DFT results

At the rev-vdW-DF2 level, Ru(chd)(CO)2 adsorbed on Ru/Si-terminated CsCl-type RuSi(110) (chd: 1,3-cyclohexadiene) shows a shortest bond from adsorbate Ru to surface Si of 2.40 Å, a shortest bond from adsorbate Ru to surface Ru of 2.81 Å, a shortest bond from adsorbate C to surface Ru of 2.10 Å, a longest Ru-C bond length within the adsorbate of 2.26 Å, a longest C-C bond length within the adsorbate of 1.53 Å and a C-O bond length within the adsorbate of 1.18 Å.